[r²SCAN] Ir3LaP2 [No. 12]: 5d-projected local density of states at the Fermi level per eV per lanthanum atom = 0.19, 4f-projected local density of states at the Fermi level per eV per lanthanum atom = 0.046, 5d-projected local density of states at the Fermi level per eV per iridium atom = 0.24, 3p-projected local density of states at the Fermi level per eV per phosphorus atom = 0.11
[r²SCAN] Cd2MgYb [No. 225]: 5d-projected local density of states at the Fermi level per eV per ytterbium atom = 1.07, 4f-projected local density of states at the Fermi level per eV per ytterbium atom = 1.27, 4d-projected local density of states at the Fermi level per eV per cadmium atom = 0.010
[r²SCAN] V12Si3As [Pmmm]: 3d-projected local density of states at the Fermi level per eV per vanadium atom = 1.42, 3p-projected local density of states at the Fermi level per eV per silicon atom = 0.16, 4s-projected local density of states at the Fermi level per eV per arsenic atom = 0.012, 4p-projected local density of states at the Fermi level per eV per arsenic atom = 0.082
[r²SCAN] PSSc [No. 129]: 3d-projected local density of states at the Fermi level per eV per scandium atom = 0.031, 3p-projected local density of states at the Fermi level per eV per phosphorus atom = 0.15, 3p-projected local density of states at the Fermi level per eV per sulfur atom = 0.023